Computed values

Calculations on a (100) slab of CrB-type NbB (8.2 Å film) with r²SCAN+D3(BJ)-ATM yield a surface energy of 4.3 J/m2. With vdW-DF3-opt2, we obtain for a (11-20) slab of Ti2C (P-3m1, No. 164) (9.1 Å film) (remark: doubtful: it includes the strain energy of another functional's geometry) a surface energy of 2.9 J/m2. Calculations on a (101) slab of Al2Ca3O6 (I4/mmm, No. 139) (7.2 Å film) with DFT-LDA (remark: doubtful: it includes the strain energy of another functional's geometry) yield a surface energy of 1.2 J/m2. Calculations on a (110) slab of ZrScN2 (P4/mmm, No. 123) (6.8 Å film) with PET-OMat-S (machine-learned potential) yield a surface energy of 1.2 J/m2. With DFT-LDA, we obtain for the (110) surface of B2 ScAg (Pm-3m) (14.4 Å film) (remark: doubtful: it includes the strain energy of another functional's geometry) a surface energy of 1.5 J/m2. With DFT (PBEsol), we obtain for a (001) slab of ZnAuPd3 (C2/c, No. 15) (9.0 Å film) a surface energy of 1.4 J/m2. Calculations on a (100) slab of SnRhSr (P4/nmm, No. 129) (11.2 Å film) with HSE06 hybrid DFT (remark: doubtful: it includes the strain energy of another functional's geometry) yield a surface energy of 0.7 J/m2. With DFT (PBEsol), we obtain for the (101) surface of HfCuGe2 (P4/nmm) (10.4 Å film) a surface energy of 1.8 J/m2. With HSE06 hybrid DFT, we obtain for a (11-20) slab of TiBaF6 (R-3m, No. 166) (11.1 Å film) a surface energy of 0.2 J/m2. With r2SCAN meta-GGA, we obtain for a (10-10) slab of Ni5Cr (P-62m, No. 189) (3.7 Å film) (remark: doubtful) a surface energy of 2.5 J/m2. Calculations on a (110) slab of Mo3Nb2Ti (P4/mmm, No. 123) (9.0 Å film) with r²SCAN+SOC (remark: doubtful: it includes the strain energy of another functional's geometry) yield a surface energy of 2.5 J/m2. Calculations on the (110) surface of Cu2HfSe3 (C2/m) (3.7 Å film) with r2SCAN meta-GGA yield a surface energy of 0.4 J/m2.